Compound	Case	Functional	Distance between Pt and its nearest neighbor Si in the 0 charge state [Å]
diamond cubic Si	point defect Pt$_{i}$	r2SCAN	2.39